Simulation summary

Task: estimate the r2SCAN with HSE06 band edges result for a zinc-site vacancy (VZn) in ZnAlAsSe (R3m, #160) (remark: further charges may be stable).
Answer: (2−/−) double acceptor level above the valence band 1.30 eV and (2−/−) double acceptor level below the conduction band 1.12 eV

Task: estimate the HSE06 result for a bismuth interstitial (Bi_i) in Bi4V2O11 (P-1, #2) (remark: further charges may be stable).
Answer: (2+/3+) triple donor level above the valence band 2.13 eV, (2+/3+) triple donor level below the conduction band 1.17 eV, (+/2+) double donor level above the valence band 3.12 eV and (+/2+) double donor level below the conduction band 0.18 eV

Task: estimate the r2SCAN+rVV10 with HSE06 band edges result for a substitutional arsenic impurity at the selenium site (AsSe) in rocksalt lead selenide (Fm-3m, #225).
Answer: (−/0) acceptor level above the valence band 0.00 eV and (−/0) acceptor level below the conduction band 0.72 eV

Task: estimate the DD-RSH-CAM result for N on O's site in CaZrGeO5 (P-1) (site 2i at 0.31 0.89 0.63) (remark: further charges may be stable).
Answer: (2+/3+) triple donor level above the valence band 2.73 eV, (2+/3+) triple donor level below the conduction band 4.60 eV, (+/2+) double donor level above the valence band 3.19 eV, (+/2+) double donor level below the conduction band 4.13 eV, (0/+) donor level above the valence band 3.22 eV and (0/+) donor level below the conduction band 4.11 eV

Task: estimate the r2SCAN with HSE06 band edges result for Ga on Si's site in α-quartz SiO2 (P3221) (remark: further charges may be stable).
Answer: (−/0) acceptor level above the valence band 2.59 eV and (−/0) acceptor level below the conduction band 5.19 eV

Q: What does r2SCAN with HSE06 band edges give for O vacancy in SrGaO(BO3) (Pbam) (site 8i at 0.01 0.23 0.3) (remark: further charges may be stable; By its imaginary polar vibration the perfect crystal would distort at 0 K, and these numbers are for the undistorted form)?
A: The (0/2+) transition level above the valence band is 3.30 eV and the (0/2+) transition level below the conduction band is 2.30 eV.

Q: What does HSE06 give for a substitutional arsenic impurity at the selenium site (AsSe) in La4N2Se3 (C2/c, #15) (8f site at (0.12, 0.13, 0.54))?
A: The (0/+) donor level above the valence band is 0.83 eV, the (0/+) donor level below the conduction band is 1.55 eV, the (−/0) acceptor level above the valence band is 0.98 eV and the (−/0) acceptor level below the conduction band is 1.41 eV.

Task: estimate the DD-RSH-CAM result for a calcium-site vacancy (VCa) in CaSi(BO3)2 (R-3, #148).
Answer: (0/+) donor level above the valence band 2.91 eV, (0/+) donor level below the conduction band 7.36 eV, (−/0) acceptor level above the valence band 3.01 eV, (−/0) acceptor level below the conduction band 7.25 eV, (2−/−) double acceptor level above the valence band 3.24 eV and (2−/−) double acceptor level below the conduction band 7.02 eV